Computed values

| formula | symmetry | functional | remark | alloy formation enthalpy from the I-4m2 parent compounds Cs$_2$NO$_8$I and K$_2$NO$_8$I [meV/atom] |
|---|---|---|---|---|
| CsKNO8I | I-4m2 | DFT-PBEsol | doubtful: it includes the strain energy of another functional's geometry | -2.008 |